Calculated properties

CsZnBiF6 (P312), -1.5% biaxial strain in the (10-10) plane | DFT-PBEsol | cell volume per atom 20.5 A^3/atom
InGaAlN3 (Cmc21, No. 36) | DFT (r2SCAN) | cell volume per atom 12.3 A^3/atom